r2SCAN ΔSCF on r2SCAN+rVV10 geometries predicts that an N atom (in C6H14N; bonded to 2 C, and to In of the surface) of the adsorbed product of the step SiH3(NiPr2) → SiH3* + NiPr2* on bare, unpassivated (110) InAs (surface concentration Γ = 0.64 nm⁻²) (remark: its lab check passed, but had no case like this; the product may have lower forms) has a N 1s binding energy (referenced to the vacuum level of the adsorbate-free surface, calibrated to one measured line) of 401.25 eV. r2SCAN on HSE06 geometries gives the complex formed by vanadium at the silicon position and a vacancy on the carbon sublattice in 4H-silicon carbide (4H polytype, charge +1, spin 1, on the hexagonal site of C and the hexagonal site of Si, about C3v symmetry, nucleus: Si with 3 C at 1.86 Å, 2.95 Å from the atom with the most spin, mean of 3 alike) a Voronoi spin population of the atom of 0.056 electrons. HISS gives the point defect Cd_{Ge} in rutile germanium dioxide (P4_2/mnm) (overall spin moment 2 μB when the defect charge is 0, 1 μB when it is -1) a mass-weighted displacement ΔQ between charge states 0 and -1 of 0.95 amu^½ Å and a max. atomic displacement, 0/-1 of 0.08 Å. PBEsol on rescaled r2SCAN geometries predicts that an excess chlorine atom in a-Ta50Si20N30 (in one cell, at the most stable site, with nearby atoms Ta 2.48, Ta 2.48, Ta 2.55, N 2.75, N 2.78, N 2.81, Ta 2.89, Ta 3.04 Å away, without zero-point energy) (remark: not checked against measurements; a site's energy may be too low, if the glass itself settled; a most stable site has a host atom moved to another place, and a lower one may have been missed; a learned potential made the glass) has a dissolution energy per atom from gaseous Cl2 at the most stable site of -0.13 eV. r²SCAN gives Ti on the Ru site at the coincidence interface between RuAl(110) and O-terminated α-quartz SiO2(0001) (area per solute 1.26 nm², supercell with 10:6 surface cells, rotation angle 0°, in-plane strains in SiO2 of 1.1% and -1%) (remark: not checked against measurements; an idealized interface, with no sites tried inside the SiO2; the partner has distorted; may not be fully relaxed; the host has moments that may be an artifact; the interface was relaxed in a higher electronic state) an E_seg,min (from a substitutional site in bulk RuAl, negative if bound) of -2.35 eV. ωB97M-V/SMD//B3LYP-D4 with 12 explicit outer waters predicts that the aqueous equilibrium [Rh(H2O)6]³⁺ + C2H3N3 ⇌ [Rh(C2H3N3)(H2O)5]³⁺ + H2O (ligand, in any protonation state: 1,2,4-triazole) (remark: this method missed its lab check; the method's mean absolute error on like measurements is 2.5 log units) has a log stability constant (log₁₀ K) at 25 °C of 10.0 and a standard molar Gibbs energy of reaction at 25 °C of -56.9 kJ mol⁻¹. PBE0-D3(BJ)/SMD//B3LYP-D4 with no outer waters and a literature proton hydration energy predicts that the reaction [La(SO4)(H2O)8]⁺ ⇌ [La(SO4)(OH)(H2O)6] + H2O + H⁺ in aqueous solution (ligand, in any protonation state: sulfate) (remark: the same calculation in ωB97M-V/SMD missed its lab check; the method's mean absolute error on like measurements is 4.1 log units) has an acid dissociation exponent at 25 °C of 13.0. harmonic transition-state theory on optB88-vdW//rev-vdW-DF2 gives the reaction ZrF4* + Al* → ZrF3* + AlF* on Al-terminated D023-ZrAl3(110) (remark: the same calculation in rev-vdW-DF2 missed its lab check on barriers; the saddle is only one stage's, and another may be higher; DFT didn't follow the whole path) a log10 of the forward rate constant in s⁻¹ at 200 °C, per site at unit coverages of -0.5, a log10 of the forward rate constant in s⁻¹ at 300 °C, per site at unit coverages of 1.8, a log10 of the forward rate constant in s⁻¹ at 400 °C, per site at unit coverages of 3.5 and a log10 of the site-normalized backward rate constant in s⁻¹ at unit coverages, 300 °C of 9.5. PBEsol on r2SCAN+rVV10 geometries predicts that a freestanding (-111)-oriented monoclinic HfO2 (P21/c) thin film with a thickness of 6 cation layers (with 2 H2O taken up on each face, doped with 1 Si for Hf per 44 Å² cell, dopants in the second cation layer) (remark: the same calculation in r2SCAN+rVV10 missed its lab check) has a ΔE_seg of Si from the film centre (favourable if < 0) of -0.106 eV per Si. r2SCAN molecular dynamics predicts that the Mg recoil in cubic magnesium oxide (Fm-3m) (PKA bonded to 6 O, 184-atom supercell, 0 K, recoil along [-1 0.09 0.76], 37° from the direction to a bonded neighbor, impact parameter 0.5 Å relative to the Mg atom 2.9 Å ahead) has a peak kinetic energy of any non-PKA atom (42.8 eV recoil) of 20.5 eV, a peak kinetic energy of any non-PKA atom (51.4 eV recoil) of 27.1 eV, a peak kinetic energy of any non-PKA atom (61.6 eV recoil) of 35.3 eV, a peak kinetic energy of any non-PKA atom (67.5 eV recoil) of 39.8 eV and a peak kinetic energy of any non-PKA atom (74 eV recoil) of 44.9 eV. r2SCAN with half a core hole predicts that an O atom (neighbours Zn at 2.13 Å (which has 4 O), In at 2.16 Å (5 O), In at 2.16 Å (4 O), In at 2.28 Å (5 O); 2.83 Å from the defect) at an O vacancy (charge +2; the missing O was bonded to 3 In; nearest metals In at 2.2 Å, In at 2.3 Å, In at 2.4 Å, Zn at 2.8 Å and Ga at 3.4 Å) in melt-quenched amorphous InGaZnO4 (quench rate 3 K/ps) (spectral broadening 1 eV, measured ZnO peak used as the energy calibration standard) (remark: not checked against measurements; a learned potential made the glass; includes a lasting rearrangement of the glass) has an absolute height of the 1st of 2 peaks in the oxygen K-edge absorption spectrum of 1.18 Mb and an oxygen K-edge photoabsorption cross section at peak 2 of 2 of 1.14 Mb. rev-vdW-DF2 predicts that an ordered monolayer of the thiol C11H25NS (R-SH → RS* + ½ H2, R = 11-aminoundecyl) on bare Rh(111) substrate (surface density 4.02 molecules per nm², 1 in each cell) (remark: this kind of calculation missed its lab check; such changes were mostly too negative) has a work function difference (coated minus uncoated) of -2.55 eV. TASK predicts that V_O–N complex near the a-SiO2/a-InGaZnO4 interface, model 2 (in the amorphous InGaZnO4, 2.3 Å away from interface 1) (remark: one site in one model; one charge is only metastable; the glass itself may hold the carrier; includes a wider rearrangement of the stack; an unsure charge correction; the same calculation in HSE06 missed its lab check) has a (+3/+2) charge transition level above the a-InGaZnO4 VBM of -0.21 eV. LAK on r2SCAN geometries predicts that a Zn atom (bonded to 4 O; 3.88 Å from the defect) at an O vacancy holding one H (charge +1; as H on metal; the missing O was bonded to 4 Zn; nearest metals Zn at 1.8 Å, Zn at 2.1 Å, Zn at 2.7 Å, Zn at 2.8 Å and Ga at 3.5 Å) in amorphous In-Ga-Zn-O (In:Ga:Zn = 1:3:6) (remark: such values missed their lab check; a learned potential made the glass) has a ⁶⁷Zn C_Q of 17.3 MHz. HISS predicts that the (Hf_{Si} + F_{i}) complex in α-quartz silica (P3_221) (total magnetic moment 0 μB for q = +1 and 1 μB for q = 0, metastable configuration at q = 0) (remark: it has rearranged away from the named sites; the same atoms are lower as another defect; a lower electronic state was found; one vibration describes it poorly; such values missed their lab check) has an electron–phonon coupling strength (Huang–Rhys factor) in charge state +1, from the geometry of charge state 0 of 110, an effective phonon energy ħΩ in charge state +1, along the +1/0 configuration coordinate of 25 meV, an electron–phonon coupling strength (Huang–Rhys factor) in charge state 0, from the geometry of charge state +1 of 250 and an effective phonon energy ħΩ in charge state 0, along the +1/0 configuration coordinate of 27 meV. transition-state theory on RPBE//r2SCAN+rVV10 predicts that the reaction O-Zr(C5H5)(NMe2)2* + H2O → O-Zr(C5H5)(NMe2)(OH)* + HNMe2 (co-reactant's ligand exchange; following O-H* + ZrCp(NMe2)3 → O-Zr(C5H5)(NMe2)2* + HNMe2; the grafted Zr is bonded to one O and one OH of the surface) on a-HfO2 (6.7 OH/nm²) (lateral cell size 1.19 nm²) (remark: r2SCAN+rVV10 missed its lab check on barriers; one patch of a glass that a learned potential made) has a log_10 r for barrier crossing from the gas phase (r in s⁻¹ per unoccupied site, p = 1 Torr, T = 100 °C) of -5.0, a log_10 r for barrier crossing from the gas phase (r in s⁻¹ per unoccupied site, p = 1 Torr, T = 200 °C) of -3.6, a log_10 r for barrier crossing from the gas phase (r in s⁻¹ per unoccupied site, p = 1 Torr, T = 300 °C) of -2.7, a log_10 r for barrier crossing from the gas phase (r in s⁻¹ per unoccupied site, p = 1 Torr, T = 400 °C) of -2.1 and a base-10 log of the elementary-step rate constant, in s⁻¹, from the adsorbed initial state at 100 °C of 3.6.